Calculated properties

Crystal & Case & Theory & Remark & Shortest bond length W-W [Å] & Longest bond length W-W [Å] & Bond length W-C (to the adsorbate) [Å] \\
\hline
bare W(110) & surface W atom (bonded to 10 W, and to C of the adsorbate; level with the adsorbate-free surface's top heavy atom) beside the adsorbed product of the step NMe2* → NMe* + CH3* (earlier: NMe2 is adsorbed alone), coverage 0.88 per nm² & r2SCAN+rVV10 & the product may have lower forms & 2.69 & 3.15 & 2.26 \\